Calculations on an O atom (neighbours Zn at 1.93 Å (which has 4 O), In at 2.07 Å (5 O), In at 2.11 Å (4 O); 3.02 Å from the defect) at an O vacancy (charge +1; the missing O was bonded to 2 In and 2 Zn; nearest metals In at 2.1 Å, Zn at 2.4 Å, In at 2.4 Å, Zn at 2.8 Å and Zn at 3.8 Å) in amorphous InGaZnO4 (a-InGaZnO4) with HSE06 on r2SCAN geometries (remark: a learned potential made the glass; it may ionize in a larger cell; this form is never the stable one in HSE06) yield a net s spin on the atom (in its PAW sphere) of 0.009 electrons and a net p spin on the atom (in its PAW sphere) of 0.043 electrons.

With r2SCAN meta-GGA, we obtain for an O atom (neighbours Ga at 1.83 Å (which has 4 O), Zn at 2.07 Å (4 O), Zn at 2.07 Å (4 O), Zn at 2.08 Å (3 O); 3.25 Å from the defect) at an O vacancy (charge +1; the missing O was bonded to 2 Ga and 1 Zn; nearest metals Ga at 1.5 Å, Ga at 2.0 Å, Zn at 2.1 Å, Ga at 3.3 Å and Ga at 3.4 Å) in amorphous Ga-Zn-O with Ga:Zn = 1:1 (remark: a learned potential made the glass; this form is never the stable one in HSE06) a net s spin on the atom (in its PAW sphere) of 0.004 electrons and a net p spin on the atom (in its PAW sphere) of 0.052 electrons.

Calculations on a Ga atom (neighbours O at 1.87, 1.88, 1.90 and 1.90 Å; nearest metal Zn at 2.89 Å; 4.84 Å from the defect) at an O vacancy holding one H (charge 0; as H on metal; the missing O was bonded to 3 Ga; nearest metals Ga at 1.9 Å, Ga at 1.9 Å, Ga at 2.0 Å, Ga at 3.3 Å and Ga at 3.3 Å) in amorphous InGaZnO_x (In/Ga/Zn molar ratio 1/3/2) with r2SCAN meta-GGA (remark: a learned potential made the glass; it may ionize in a larger cell; this form is never the stable one in HSE06) yield a net s spin on the atom (in its PAW sphere) of 0.007 electrons, a net p spin on the atom (in its PAW sphere) of 0.005 electrons and a net d spin on the atom (in its PAW sphere) of 0.002 electrons.

With HSE06 on r2SCAN geometries, we obtain for an H atom (neighbours Ga at 1.75 Å (which has 4 O), Ga at 2.03 Å (3 O), Ga at 2.19 Å (3 O); nearest O at 2.33 and 2.64 Å) at an O vacancy holding one H (charge 0; as H on metal; the missing O was bonded to 3 Ga; nearest metals Ga at 1.3 Å, Ga at 1.7 Å, Ga at 2.8 Å, Ga at 3.3 Å and Ga at 3.5 Å) in amorphous Ga-Zn-O with Ga:Zn = 5:1 (remark: a learned potential made the glass; this form is never the stable one in HSE06) a net s spin on the atom (in its PAW sphere) of 0.042 electrons.

With r2SCAN meta-GGA, we obtain for an In atom (neighbours O at 2.11, 2.23, 2.23, 2.26, 2.29 and 2.33 Å; nearest metal Zn at 3.18 Å; 4.82 Å from the defect) at an O vacancy (charge +1; the missing O was bonded to 2 In and 2 Ga; nearest metals Ga at 1.9 Å, In at 2.0 Å, In at 2.6 Å, Ga at 2.7 Å and Zn at 3.0 Å) in amorphous In-Ga-Zn oxide (In:Ga:Zn = 2:3:1) (remark: a learned potential made the glass; this form is never the stable one in HSE06) a net s spin on the atom (in its PAW sphere) of 0.001 electrons, a net p spin on the atom (in its PAW sphere) of 0.000 electrons and a net d spin on the atom (in its PAW sphere) of 0.000 electrons.

With r2SCAN meta-GGA, we obtain for a Zn atom (neighbours O at 1.95, 2.00, 2.05 and 2.07 Å; nearest metal Zn at 2.74 Å; 3.98 Å from the defect) at an O vacancy (charge +1; the missing O was bonded to 4 Zn; nearest metals Zn at 1.8 Å, Zn at 2.1 Å, Zn at 2.3 Å, Zn at 2.5 Å and Zn at 3.4 Å) in amorphous Ga-Zn-O with Ga:Zn = 1:5 (remark: a learned potential made the glass; this form is never the stable one in HSE06) a net s spin on the atom (in its PAW sphere) of 0.003 electrons, a net p spin on the atom (in its PAW sphere) of 0.002 electrons and a net d spin on the atom (in its PAW sphere) of 0.001 electrons.

Calculations on an O atom (neighbours Zn at 1.92 Å (which has 5 O), Zn at 1.94 Å (4 O), Zn at 1.99 Å (5 O), Zn at 2.00 Å (5 O); 2.33 Å from the defect) at interstitial H (charge 0; as H on metal; nearest metals Zn at 1.8 Å, Zn at 2.4 Å, Ga at 2.7 Å, Ga at 2.8 Å and In at 3.3 Å) in amorphous InGaZnO_x (In/Ga/Zn molar ratio 1/3/6) with HSE06 on r2SCAN geometries (remark: a learned potential made the glass; the structure isn't a minimum in HSE06; this form is never the stable one in HSE06) yield a net s spin on the atom (in its PAW sphere) of 0.008 electrons and a net p spin on the atom (in its PAW sphere) of 0.121 electrons.